Computed values

zinc-blende GaAs (F-43m), As on Ga's site, charge +1, spin 1/2, about Td symmetry, nucleus: As with 4 As at 2.53 to 2.54 Å, part of the defect, 2.53 Å from the atom with the most spin | PBEsol on HSE06 geometries | quadrupole coupling eQVzz/h of ⁷⁵As 0.00 MHz | net spin on the atom (in its Voronoi cell) 0.081 electrons